Computed values

Sn2GeAsP2 (space group Fmm2); r²SCAN; (ρλ)_max (worst transport axis) 72.1 ×10⁻¹⁶ Ω m²
Mg3Ga2 (space group P4/mbm); r²SCAN; position of the reflectivity dip 460 nm; dip reflectivity R_dip 73 %
GaTiI4 (space group C2/m); r2SCAN+U+rVV10; computed lowest direct bandgap 0.49 eV; computed band-gap energy (incl. SOC) 0.25 eV
ScMg2ZrAg2Au2 (space group P-4m2); r²SCAN; shortest Mg–Au bond length 2.88 Å; shortest Zr–Au bond length 2.88 Å; shortest Mg–Ag bond length 2.89 Å; shortest Sc–Ag bond length 2.89 Å
CoRh2Ir (space group I4/mmm); r²SCAN; C_abs/V of a small sphere in water (400–700 nm) 7.2 μm²/μm³; C_abs/V of a small sphere in water (700–1350 nm) 1.7 μm²/μm³
tetragonal Pr2MoO6 (space group I4_1/acd); r²SCAN; C11 179 GPa; C12 59.6 GPa; C13 79.0 GPa; C33 205 GPa; C44 49.1 GPa; C66 41.1 GPa
(NH4)(N3O4) (space group P2_1/c); r2SCAN+rVV10; effective mass of holes at an angle of 7° to [10−1] 8.3 m₀; effective mass of holes at an angle of 7° to [101] 13 m₀; hole effective mass along [010] 14 m₀
Pt5Cu6Ag (space group Cmmm); r²SCAN; (ρλ)_max (worst transport axis) 12.0 ×10⁻¹⁶ Ω m²
CaInGa4 (space group P6/mmm); r²SCAN; mean atomic volume 20.6 Å³ per atom
AcFeIO6 (space group P312); r2SCAN shifted to the HSE06 gap; energy at which direct absorption first reaches 10 per micrometre 1.47 eV; ideal solar cell efficiency for a 0.5 μm thick absorber with direct absorption only 20.1 %
V3WMo3 (space group P21/m); r²SCAN; shortest W–Mo bond length 2.62 Å; shortest V–Mo bond length 2.63 Å; shortest V–W bond length 2.63 Å
La2CuAu3Si4 (space group P-4m2); r²SCAN; (ρλ)_max (worst transport axis) 34.0 ×10⁻¹⁶ Ω m²
YSc2MgPt2 (space group P-3m1); r²SCAN; E_form -0.97 eV atom⁻¹
NiP5O14 (space group P21/c); r2SCAN+U shifted to the HSE06 gap; computed onset energy in excess of the band gap Eg 0.02 eV; energy at which direct absorption first reaches 10 per micrometre 0.95 eV; absorption coefficient at 589 nm from direct transitions 1.7 per μm; ideal solar cell efficiency for a 0.5 μm thick absorber with direct absorption only 26.9 %
TiV2O6 (space group Cm); r2SCAN+U shifted to the HSE06 gap; refractive index extrapolated to infinite wavelength 2.33; high-frequency dielectric constant 5.45; refractive index at 589 nm 2.46; zero-frequency electronic birefringence Δn(0) 0.265; birefringence value (Δn) at λ = 589 nm 0.321; energy at which direct absorption first reaches 1 per micrometre 2.64 eV
tunisite (NaCa2Al4(CO3)4(OH)8Cl); r2SCAN+rVV10; E_form -2.13 eV atom⁻¹
Ca2Ga3Al (space group Cm); r²SCAN; L* value 81; a* value -2; b* (CIELAB color) -4; chroma C* 4
HgSnSe (space group P3m1); r2SCAN+rVV10; Bader partial charge averaged over Hg sites -0.05 e; Bader partial charge averaged over Sn sites 0.84 e; Bader partial charge averaged over Se sites -0.79 e
LaRh2AsP (space group P4/nmm); r²SCAN; centroid of the occupied As 4s PDOS (EF = 0) -11.75 eV; number of 4p electrons per arsenic atom in filled states 3.3; centroid of the occupied As 4p PDOS (EF = 0) -4.35 eV; number of 3p electrons per phosphorus atom in filled states 3.5; centroid of the occupied P 3p PDOS (EF = 0) -4.49 eV
PmTbS3 (space group Pnma); r²SCAN; CBM effective mass 0.40 m₀
Cs2TiTeS2 (space group Cmcm); r2SCAN+rVV10 shifted to the HSE06 gap; refractive index extrapolated to infinite wavelength 2.38; high-frequency dielectric constant 5.65; refractive index at 589 nm 2.88; zero-frequency electronic birefringence Δn(0) 0.272; birefringence value (Δn) at λ = 589 nm 0.882; energy at which direct absorption first reaches 1 per micrometre 2.19 eV
BaMg11Au (space group C2/m); r²SCAN (remark: metallic, and in good metals electrons carry most of the heat); bulk-to-shear modulus ratio 1.84; longitudinal elastic wave velocity (vl) 4.58 km s⁻¹; transverse sound velocity 2.57 km s⁻¹; average speed of sound 2.86 km s⁻¹; Debye temperature (ΘD) 295 K; minimum lattice thermal conductivity 0.65 W/(m·K)
CaAcAl3O7 (space group P21); r2SCAN shifted to the HSE06 gap; refractive index extrapolated to infinite wavelength 1.72; high-frequency dielectric constant 2.96; refractive index at 589 nm 1.74; zero-frequency electronic birefringence Δn(0) 0.004; birefringence value (Δn) at λ = 589 nm 0.005; νd 57
La2Pt4GeSb3 (space group P-4m2); r²SCAN; orbital-resolved DOS at EF for Sb 5p (eV⁻¹ per Sb atom) 0.32